Task: estimate the PBEsol + harmonic transition-state theory on rescaled r2SCAN geometries and vibrations result for Ar migration by the interstitial mechanism in ZrSi2 (Cmcm) (at rest Ar takes a site of Si and pushes that atom out, in the slowest direction, along [010]) (remark: not checked against measurements; the small cell strains the saddle, raising its energy; one saddle of the network is mostly a move of host atoms, with an assumed prefactor; most of the impurity would be trapped at vacancies, so a measured diffusivity would be lower; reaching this path from the most stable site may cost more).
Answer: log₁₀[D(100 °C)/(m² s⁻¹)] -57.1, log₁₀[D(400 °C)/(m² s⁻¹)] -34.6, log₁₀[D(800 °C)/(m² s⁻¹)] -24.2, diffusion activation energy Q (from the slope of the Arrhenius plot at 400 °C) 3.73 eV and base-10 logarithm of the Arrhenius prefactor for diffusion in m²/s at 400 °C -6.6

Q: What does PBEsol ΔSCF on r2SCAN+rVV10 geometries give for a C atom (in a molecule with no bond to the surface; bonded to 3 H and Si; one of 3 alike) of intact adsorbed trimethyl(pyrrolidino)silane on α-Al₂O₃ (0001) (hydroxylated, bridging OH: 15.3 nm⁻²) (coverage 0.73 × 10¹⁴ cm⁻²) (remark: not checked against measurements)?
A: The core-level C 1s binding-energy shift (relative to C bonded to 3 H and Si in gaseous SiMe3(NC4H8)) is -0.83 eV.

Q: What does HISS give for an O vacancy with added N near the interface of amorphous HfO2 on amorphous Al2O3 (0.1 Å into the amorphous Al2O3 from interface 1) (remark: one site in one model; includes a wider rearrangement of the stack; the same calculation in HSE06 missed its lab check)?
A: The ε(+2/+1) − E_VBM, a-HfO₂ is 2.90 eV and the ε(+1/-1) − E_VBM, a-HfO₂ is 3.02 eV.

Q: What does r2SCAN give for the H-O pair, with H interstitial and O substituting off-center for Ni, in nickel monosilicide (NiSi) (Pnma, orthorhombic) (MnP-structured host, 96-site supercell, separation 2.02 Å, disjoint first-neighbour shells, local environment of H: 1 Ni, 2 Si and of O: 3 Si)?
A: The off-center displacement of O is 1.22 Å.

Task: estimate the HSE06 result for substitutional Zn on an Al site near the amorphous Al₂O₃/amorphous InGaZnO₄ interface (4.9 Å deep in the a-Al₂O₃ layer measured from interface 2, bonded to 5 O) (remark: one site in one model; this method missed its lab check).
Answer: Fermi-contact term A_iso for O-17, atom of highest spin density, q = 0 -51.8 MHz

Q: What does r2SCAN give for Mn_Al in rhodium aluminide (RhAl) (Pm3̄m, cubic) (remark: not checked against measurements)?
A: The solution energy of Mn relative to bulk Mn and bulk Al is 0.92 eV.

Q: What does optB88-vdW//rev-vdW-DF2 give for Al(CH3CH(CH2)CH3)Cl2 adsorbed on Al/Cu-terminated η2-CuAl(001) (axes b < c < a) (remark: the same calculation in rev-vdW-DF2 missed its lab check on binding energies)?
A: The ΔG_ads (harmonic approximation, 200 °C, 10 Pa) is -0.93 eV, the ΔG_ads (harmonic approximation, 300 °C, 10 Pa) is -0.65 eV and the ΔG_ads (harmonic approximation, 400 °C, 10 Pa) is -0.37 eV.

Q: What does harmonic transition-state theory on optB88-vdW//rev-vdW-DF2 give for the reaction Al(CH3)2Cl* → Al(CH3)2* + Cl* on Al-terminated γ-TiAl(110) precovered with 4.4 N(CH3)2 per nm² (surface cell area 1.37 nm²) (remark: the same calculation in rev-vdW-DF2 missed its lab check on clean surfaces' barriers; the saddle has no imaginary mode on a rigid slab; the layer rearranges into a higher form than its reference, and a lower one may exist; may be too fast, as any rise to the separated fragments isn't counted)?
A: The log10(k_f/s⁻¹) at 200 °C is 0.8, the log10(k_f/s⁻¹) at 300 °C is 2.3, the log10(k_f/s⁻¹) at 400 °C is 3.4 and the log10 γ (reaction probability per gas-phase collision with the surface, no blocking by the layer, 300 °C) is -9.2.